When chalcopyrite CuBTe<sub>2</sub> (carriers: holes) is calculated with PBEsol, with HSE06's band energies, the hole mobility along the highest-mobility axis (full matrix elements) is 3800 cm²/(V s), the ab-plane hole mobility μ<sub>h</sub> for tetragonal, trigonal or hexagonal symmetry is 2400 cm²/(V s), the hole mobility parallel to the c axis of a uniaxial crystal is 3800 cm²/(V s), the hole weighted mobility μ<sub>w</sub> (mobility × DOS mass^(3/2)) is 670 cm²/(V s), the hole transport lifetime τ<sub>tr</sub> is 540 fs and the abs(S) at n<sub>h</sub> = 10¹⁸ cm⁻³ (same model) is 300 μV/K. We ran r2SCAN+rVV10 on orthorhombic CuZn<sub>10</sub>Mn<sub>13</sub>Te<sub>24</sub> [C222, No. 21] and found that its compression modulus is 47 GPa. We ran r2SCAN on trigonal Sc<sub>3</sub>Mg<sub>7</sub>N<sub>2</sub> [P-3m1, No. 164] and found that its phonon-limited resistivity at 300 K along the most conductive direction (r2SCAN) is 10.86 μΩ cm, its ρ<sub>max</sub>/ρ<sub>min</sub> over crystal directions in r2SCAN is 5.61, its r2SCAN electron-phonon resistivity at 77 K in the Ziman approximation is 1.66 μΩ cm, its temperature coefficient of the phonon-limited resistivity at 300 K in r2SCAN is 0.397 % per K, its τ<sub>Drude</sub> (300 K, r2SCAN) is 17.0 fs and its plasma energy ħω_p (r2SCAN) is 4.39 eV. When Tl2In4GeSe8 [P21] is calculated with r2SCAN, the formation energy is -0.57 eV/atom.